Simulation summary

DFT-r2SCAN predicts that AlCaMgZn (F$\bar{4}$3m) has a lowest q = 0 optical phonon frequency ν$_{opt}$ (minus sign if imaginary) of 113.8 cm^-1.
DFT-r2SCAN gives Cd3Zn2Te5 (I-4m2) a CBM effective mass of 0.10 m₀.